Ti$_2$Sr$_5$N$_6$ [P$\bar{1}$, No. 2] was studied in r²SCAN, where its rate of change of the band gap with pressure equals 51.0 meV/GPa, its computed derivative of the band gap with respect to ln V equals -4.02 eV, its computed a$_V$ (lowest direct gap) equals -4.06 eV and its incompressibility K equals 78.8 GPa.

Within HSE, Cs3Re4O4(PO4)3 [P-43m] is found to have a computed energy band gap of 1.45 eV.

Within r²SCAN, CuTi$_6$C$_4$ [Cmcm, No. 63] is found to have an interband ε$_2$ averaged over 800–2500 nm of 33.

Cu$_3$P$_4$O$_{14}$ [P$\bar{1}$, No. 2] was studied in r²SCAN, where its ΔE$_f$ equals -1.74 eV/atom.

NbVMn4 [F-43m] was studied in r²SCAN, where its real relative permittivity (n² − k²) at 633 nm equals 2.9 and its imaginary dielectric function ε$_2$(633 nm) equals 31.

Within r2SCAN+rVV10, CsKBeBr4 [P21/m] is found to have a Cs-site V$_{zz}$ of 3.53 ×10²¹ V/m², a quadrupole asymmetry parameter for cesium of 0.31, a magnitude of e²qQ/h at the Cs site of 0.293 MHz, a highest NQR transition frequency for Cs of 0.062 MHz, a K-site V$_{zz}$ of 1.14 ×10²¹ V/m² and a quadrupole asymmetry parameter for potassium of 0.54.

Within r²SCAN, Li5CuTe3 [C2/c] is found to have a volume of 21.9 Å3/atom.

C$_7$H$_{13}$ClOPdS [P$\bar{1}$, No. 2] was studied in r2SCAN+rVV10, where its magnitude of e²qQ/h at the S site equals 29.2 MHz, its highest NQR transition frequency for S equals 15.6 MHz, its Cl-site V$_{zz}$ equals -11.1 ×10²¹ V/m², its quadrupole asymmetry parameter for chlorine equals 0.56, its magnitude of e²qQ/h at the Cl site equals 21.9 MHz and its highest NQR transition frequency for Cl equals 11.5 MHz.

CsHBrF [Pm] was studied in r2SCAN+rVV10, where its computed E$_g$ (direct) equals 4.95 eV.

Al$_2$MnTl$_3$Te$_6$ [C2/m, No. 12] was studied in r2SCAN+rVV10, where its plasma energy ħω_p equals 2.06 eV, its r.m.s. Fermi speed equals 3.82 ×10⁵ m/s, its ρ$_0$ × λ equals 50.5 ×10⁻¹⁶ Ω m², its smallest principal plasma frequency equals 1.91 eV, its largest intraband plasma frequency equals 2.30 eV and its ρλ along the most favorable axis equals 43.0 ×10⁻¹⁶ Ω m².

Within r²SCAN, AuCuCs$_2$H$_6$ [I4/mmm, No. 139] is found to have a volume of 17.9 Å3/atom.

Ca3GaBi3 [Pnma] was studied in r2SCAN+rVV10, where its ΔE$_f$ equals -0.82 eV/atom.